Computed values

With SevenNet-l3i5 (machine-learned potential), we obtain for tetragonal Li2PbCrO4 in I-42m, tetragonal a min. optical phonon freq. at Γ (imag. as negative) of 72.62 cm⁻¹.
Calculations on monoclinic Cs2HfF4Br2 in C2/m, monoclinic with PET-MAD-S 1.6 (machine-learned potential) (remark: doubtful: it relaxed to a cell whose proportions differ from the given one's by over 8%) yield a min. optical phonon freq. at Γ (imag. as negative) of 24.77 cm⁻¹.